Computed values

[DFT-HSE06] amorphous InGaZnO4, Re on In's site, mean over sites (remark: this method failed its lab check; a learned potential made the glass): effective correlation energy U (charge +2) = 0.83 eV
[DFT-HSE06] O-Si glass (33.3 at.% Si, balance O), substitutional nitrogen impurity at the oxygen site (N_O), mean of the individual site values (remark: this method failed its lab check; a learned potential made the glass; HSE06 spreads holes too much in silica): effective correlation energy U (charge 0) = 2.64 eV